{"compound": "U2Ge", "space_group": "Pnma", "method": "r2SCAN", "ΔHf [eV per atom]": -0.3}